| Formula | Symmetry | Theory | Result |
|---|---|---|---|
| Os6La4O19 | I23, #197 | DFT-r2SCAN | theoretical density 8.97 g cm⁻³; energy relative to the most stable decomposition products -27 meV/atom; cohesive energy 6.18 eV/atom; electronic DOS g(EF) 0.03 per eV per atom |
| SnNi4Sc | F-43m, #216 | DFT-r2SCAN | r2SCAN electron-phonon resistivity at room temperature in the lowest-resistivity direction 51.65 μΩ·cm |